Crystal	Space group	Functional	Average volume per atom [A^3/atom]
monoclinic sodium potassium niobate	Pm, monoclinic	PBEsol	12.6
cubic MgLuYAl	F-43m, cubic	N12-SX	23.9